Calculations on perovskite SrHfO3 with 2 In for Hf and 1 O vacancy in 8 formula units (lowest arrangement found, stress-free, space group Pm, pseudocubic axes a ≤ b ≤ c) with DFT-LDA (remark: not checked against measurements; includes local shifts around the defects) yield a mean polar displacement of Hf along a of 0.000 Å, a mean polar displacement of Hf along b of 0.022 Å, a mean polar displacement of Hf along c of 0.025 Å and an ionic polarization from formal charges of 3.0 μC/cm².